Simulation summary

We ran LAK on r2SCAN geometries on 4H-SiC (space group P6₃mc) in which Cd replaces 2.78% of the Si atoms (1.3×10²¹ cm⁻³) (periodically repeated neutral dopants, h site coordinated by 4 C, r2SCAN lattice constants of the pristine host, site symmetry 3m, no SOC) (remark: not checked against measurements; another form is close in energy, and other methods may prefer it; the valence band edge is ill-defined) and found that its ΔE on doping, lowest split VBM level (majority spin) is -0.220 eV, its majority-spin spectral weight of the lowest VBM sublevel is 62 %, its doping-induced energy shift of the second-lowest VBM sublevel, majority spin is 0.397 eV and its majority-spin spectral weight of the second-lowest VBM sublevel is 32 %.

When anatase TiO2 (I41/amd) with Si on 1.56% of the Ti sites (4.6×10²⁰ cm⁻³) (periodic array of neutral dopants, at the undoped r2SCAN lattice, no spin-orbit coupling) is calculated with r²SCAN (remark: not checked against measurements), the doping-induced shift of the lowest VBM-derived level is -0.038 eV, the spectral weight of the lowest sublevel of the split valence band edge is 41 %, the doping shift ΔE$_v$ of the second-lowest-energy component of the split VB edge is 0.059 eV and the share of the valence-band-edge spectral weight in the second-lowest split level is 55 %.

When Cd-substituted GaAlAs$_2$ (P-4m2, 3.12% of Al atoms replaced, dopant density 3.4×10²⁰ cm⁻³) (ordered alloy, neutral dopants in a periodic supercell, undoped r2SCAN lattice parameters, without SOC) is calculated with LAK on r2SCAN geometries (remark: not checked against measurements), the doping-induced shift of the lowest VBM-derived level is -0.277 eV, the spectral weight of the lowest sublevel of the split valence band edge is 18 %, the doping shift ΔE$_v$ of the second-lowest-energy component of the split VB edge is 0.108 eV and the share of the valence-band-edge spectral weight in the second-lowest split level is 80 %.

When C-doped cubic BN (F-43m) with 1.56% of the B sites substituted (1.3×10²¹ cm⁻³) (ordered neutral dopants, r2SCAN lattice parameters of the pristine host, site symmetry 3m, spin-orbit coupling neglected) is calculated with LAK on r2SCAN geometries (remark: not checked against measurements), the change in energy with doping of the lowest level split from the top of the valence band, for minority spin is -0.410 eV, the minority-spin spectral weight of the lowest level of the split valence band edge is 14 %, the doping-induced shift of the second-lowest level of the split valence band edge (minority spin) is -0.026 eV, the host VBM character of the second-lowest VBM-derived minority-spin level is 66 %, the shift of the third-lowest sublevel of the split valence band maximum upon doping, minority-spin channel is 0.434 eV and the minority-spin VB-edge spectral weight in the third-lowest split level is 19 %.

When In$_2$O$_3$:H (Ia-3, [H] = 4.8×10²⁰ cm⁻³, 1.04% of O sites) (periodic dopants in the neutral charge state, lattice vectors of the r2SCAN-relaxed undoped host, spin-orbit effects omitted) is calculated with r²SCAN (remark: not checked against measurements), the doping-induced shift of the lowest VBM-derived level is -0.147 eV, the spectral weight of the lowest sublevel of the split valence band edge is 8 %, the doping shift ΔE$_v$ of the second-lowest-energy component of the split VB edge is -0.003 eV and the share of the valence-band-edge spectral weight in the second-lowest split level is 90 %.

When cubic BN (F-43m) with Zn on 1.56% of the B sites (1.3×10²¹ cm⁻³) (periodic array of neutral dopants, at the undoped r2SCAN lattice, no spin-orbit coupling) is calculated with r²SCAN (remark: not checked against measurements; its carriers are neither clearly free nor bound; the valence band edge is ill-defined), the change in energy with doping of the lowest level split from the top of the valence band, for minority spin is -0.265 eV, the minority-spin spectral weight of the lowest level of the split valence band edge is 56 %, the doping-induced shift of the second-lowest level of the split valence band edge (minority spin) is 0.441 eV and the host VBM character of the second-lowest VBM-derived minority-spin level is 41 %.

When ZnO (P63mc) with Ta on 6.25% of the Zn sites (2.6×10²¹ cm⁻³) (periodic array of neutral dopants, at the undoped r2SCAN lattice, site symmetry 1, no spin-orbit coupling) is calculated with TASK on r2SCAN geometries (remark: not checked against measurements; the host is distorted throughout the cell; another form is close in energy, and other methods may prefer it; its carriers are neither clearly free nor bound), the doping-induced shift of the lowest VBM-derived level is -0.595 eV, the spectral weight of the lowest sublevel of the split valence band edge is 7 %, the doping shift ΔE$_v$ of the second-lowest-energy component of the split VB edge is -0.031 eV and the share of the valence-band-edge spectral weight in the second-lowest split level is 52 %.

When InAlP2 (P-4m2) with Ge on 1.56% of the P sites (3.4×10²⁰ cm⁻³) (ordered alloy, periodic array of neutral dopants, at the undoped r2SCAN lattice, no spin-orbit coupling) is calculated with LAK on r2SCAN geometries (remark: not checked against measurements), the ΔE on doping, lowest split VBM level (majority spin) is -0.191 eV, the majority-spin spectral weight of the lowest VBM sublevel is 12 %, the doping-induced energy shift of the second-lowest VBM sublevel, majority spin is 0.089 eV and the majority-spin spectral weight of the second-lowest VBM sublevel is 80 %.

We ran r²SCAN on AlSb (F-43m) with Cd on 3.12% of the Al sites (5.4×10²⁰ cm⁻³) (periodic array of neutral dopants, at the undoped r2SCAN+rVV10 lattice, no spin-orbit coupling) (remark: not checked against measurements) and found that its doping-induced shift of the lowest VBM-derived level is -0.553 eV, its spectral weight of the lowest sublevel of the split valence band edge is 7 %, its doping shift ΔE$_v$ of the second-lowest-energy component of the split VB edge is 0.106 eV and its share of the valence-band-edge spectral weight in the second-lowest split level is 91 %.

When V-doped ZnO (P63mc, 6.25% of Zn sites substituted, 2.6×10²¹ cm⁻³) (periodic dopants in the neutral charge state, lattice vectors of the r2SCAN-relaxed undoped host, spin-orbit effects omitted) is calculated with TASK on r2SCAN geometries (remark: not checked against measurements; dopant states pin the Fermi level, so the carrier count is an estimate), the ΔE on doping, lowest split VBM level (majority spin) is -0.041 eV, the majority-spin spectral weight of the lowest VBM sublevel is 74 %, the doping-induced energy shift of the second-lowest VBM sublevel, majority spin is 3.958 eV and the majority-spin spectral weight of the second-lowest VBM sublevel is 10 %.

When heavily cadmium-doped BAs (F-43m, 1.1×10²¹ dopant atoms/cm³ on 3.12% of the boron sites) (periodic dopants in the neutral charge state, lattice vectors of the r2SCAN-relaxed undoped host, spin-orbit effects omitted) is calculated with LAK on r2SCAN geometries (remark: not checked against measurements; its carriers are neither clearly free nor bound; the valence band edge is ill-defined), the doping-induced shift of the lowest VBM-derived level is -0.779 eV, the spectral weight of the lowest sublevel of the split valence band edge is 30 %, the doping shift ΔE$_v$ of the second-lowest-energy component of the split VB edge is 0.419 eV and the share of the valence-band-edge spectral weight in the second-lowest split level is 66 %.

We ran TASK on r2SCAN geometries on MgZnO2 (Pmc21) with F on 6.25% of the O sites (2.6×10²¹ cm⁻³) (ordered alloy, periodic array of neutral dopants, site beside 2 Mg and 2 Zn, at the undoped r2SCAN lattice, site symmetry m, no spin-orbit coupling) (remark: not checked against measurements; another form is close in energy, and other methods may prefer it) and found that its doping-induced shift of the lowest VBM-derived level is -0.493 eV, its spectral weight of the lowest sublevel of the split valence band edge is 8 %, its doping shift ΔE$_v$ of the second-lowest-energy component of the split VB edge is -0.071 eV and its share of the valence-band-edge spectral weight in the second-lowest split level is 77 %.

We ran r²SCAN on α-Ga2O3 (R-3c) with Ce on 6.25% of the Ga sites (2.6×10²¹ cm⁻³) (periodic array of neutral dopants, at the undoped r2SCAN lattice, no spin-orbit coupling) (remark: not checked against measurements; dopant states pin the Fermi level, so the carrier count is an estimate) and found that its ΔE on doping, lowest split VBM level (majority spin) is -0.110 eV, its majority-spin spectral weight of the lowest VBM sublevel is 27 %, its doping-induced energy shift of the second-lowest VBM sublevel, majority spin is -0.026 eV and its majority-spin spectral weight of the second-lowest VBM sublevel is 51 %.

We ran TASK on r2SCAN+rVV10 geometries on O-doped 2H-MoTe$_2$ (P63/mmc, 6.25% of Te sites substituted, 1.6×10²¹ cm⁻³) (layered bulk, neutral dopants in a periodic supercell, undoped r2SCAN+rVV10 lattice parameters, without SOC) (remark: not checked against measurements) and found that its doping-induced shift of the lowest VBM-derived level is -0.428 eV, its spectral weight of the lowest sublevel of the split valence band edge is 31 %, its doping shift ΔE$_v$ of the second-lowest-energy component of the split VB edge is 0.356 eV and its share of the valence-band-edge spectral weight in the second-lowest split level is 59 %.

We ran r²SCAN on heavily germanium-doped AlP (F-43m, 1.5×10²¹ dopant atoms/cm³ on 6.25% of the phosphorus sites) (periodic dopants in the neutral charge state, lattice vectors of the r2SCAN-relaxed undoped host, spin-orbit effects omitted) (remark: not checked against measurements; its carriers are neither clearly free nor bound; the valence band edge is ill-defined) and found that its doping-induced shift of the lowest VBM-derived level is -0.383 eV, its spectral weight of the lowest sublevel of the split valence band edge is 34 %, its doping shift ΔE$_v$ of the second-lowest-energy component of the split VB edge is 0.446 eV and its share of the valence-band-edge spectral weight in the second-lowest split level is 64 %.

We ran r²SCAN on InP (space group F-43m) doped with 3.1×10²⁰ cm⁻³ Sn occupying 1.56% of the P sublattice (neutral dopants in a periodic supercell, lattice constants fixed at the undoped r2SCAN+rVV10 values, without SOC) (remark: not checked against measurements; its carriers are neither clearly free nor bound; the valence band edge is ill-defined) and found that its ΔE on doping, lowest split VBM level (majority spin) is -0.172 eV, its majority-spin spectral weight of the lowest VBM sublevel is 46 %, its doping-induced energy shift of the second-lowest VBM sublevel, majority spin is 0.227 eV and its majority-spin spectral weight of the second-lowest VBM sublevel is 53 %.